{"formula": "HfCl3Br", "sg": "Pmn21", "xc": "MACE-MPA-0+D3(BJ) (machine-learned potential)", "average volume per atom [Å³ per atom]": 34.6}
{"formula": "TaGaSeCl4", "sg": "C2", "xc": "r2SCAN+rVV10", "average volume per atom [Å³ per atom]": 26.2}
{"formula": "Ga2Al2N3Sb", "sg": "P3m1", "case": "at 5 GPa", "xc": "DFT (LDA)", "average volume per atom [Å³ per atom]": 13.5}
{"formula": "Ti4CP2N", "sg": "P-3m1", "xc": "DFT (r2SCAN)", "average volume per atom [Å³ per atom]": 12.4}
{"formula": "GaIn4As3P2", "sg": "R3m", "case": "at 3 GPa", "xc": "SG4", "average volume per atom [Å³ per atom]": 24.8}
{"formula": "TaIrGe", "sg": "P-6m2", "xc": "rSCAN", "average volume per atom [Å³ per atom]": 15.3}
{"formula": "Li2NaInCl6", "sg": "R3", "xc": "CAM-B3LYP", "average volume per atom [Å³ per atom]": 22.4}
{"formula": "Zr5V", "sg": "C2/m", "xc": "DFT (LDA)", "average volume per atom [Å³ per atom]": 19.9}